Calculated properties

a shorted capacitor of polar (Pca21) Hf0.5Zr0.5O2 (001) between Mo(110) electrodes, 8 cation planes thick, ordered alloy, bcc Mo strained to fit the film, abrupt single-domain model, polarization counted from cubic fluorite, with 1/2 O added and 1/2 H added for each outermost cation at its top interface, polarized away from the top interface, at the interface that the polarization points away from by r²SCAN+rVV10 (remark: not checked against measurements) -> max. height of film O above the film's terminating cation layer 1.81 Å
a shorted capacitor of polar (Pca21) Hf0.5Zr0.5O2 (001) between Ti-ended TiN(111) electrodes, 8 cation planes thick, ordered alloy, rock-salt TiN strained to fit the film, abrupt single-domain model, polarization counted from cubic fluorite, with 1/2 N added for each outermost cation at its top interface, polarized toward the top interface, at the interface that the polarization points toward by r²SCAN+rVV10 (remark: not checked against measurements; the film reconstructed here) -> max. height of film O above the film's terminating cation layer 1.52 Å